Calculated properties

Crystal  Case  Theory  Remark  Mean adsorption energy per adsorbate (negative if bound) (13.2 per nm²) [eV]
AlCl adsorbed on W(110)  slab cell with a surface area of 1.14 nm²  rev-vdW-DF2  not checked against measurements; a forced packing, past saturation  -2.32